DFT results

SrCdGeSe₄ [Ama2]; DFT-r2SCAN; energy of formation: -1.06 eV/atom
LiTlCu2O4 [P42/mmc]; DFT-r2SCAN; net moment: 0.00 μB/atom
MnPtF6 [R-3]; DFT-HSE06; calculated band gap: 3.06 eV
NaSbO3 [Fd-3m]; DFT-HSE06; calculated least direct gap: 3.69 eV; vs measured: NaSbO3 (ilmenite, R-3): band gap 3.6 eV